tetragonal Zr$_{2}$PtPdCu$_{2}$In$_{2}$ (No. 115), neutral indium monovacancy, 32 atoms per supercell; DFT (r2SCAN); mean radial shift ⟨Δr⟩ of the defect's first neighbours (negative if inward): -0.652 Å; largest displacement magnitude among host-lattice atoms: 1.291 Å
hexagonal scandium gold silicide ScAuSi (No. 187), neutral scandium monovacancy (site 2 of 2), 24 atoms per supercell; DFT (r2SCAN); mean radial shift ⟨Δr⟩ of the defect's first neighbours (negative if inward): -0.051 Å; largest displacement magnitude among host-lattice atoms: 0.117 Å